DFT results

formula; symmetry; case; theory; remark; result
orthorhombic B6 C1 Na1; Amm2, No. 38; +1% isotropic strain within the (001) plane; DFT (PBEsol); -; CBM effective mass 0.35 m₀
monoclinic FeCo4Pd8 intermetallic; C2/m, No. 12; 8 GPa; DFT (PBEsol); doubtful: the average over energy may be far from the value at the Fermi level itself, and can even change the other way; density of states within about 0.4 eV of the Fermi energy 1.031 states/eV per atom
trigonal Nb3 Si2 Sn2 Ti1; P-3m1, No. 164; P-3m1 ordering, 5% unlike pairs; hybrid DFT (HSE06); -; calculated Eg 0.0 eV
monoclinic potassium ruthenium oxide (KRuO3); P21/c, No. 14; -0.5% isotropic strain within the (001) plane; hybrid DFT (HSE06); -; maximum local spin moment 0.495 μB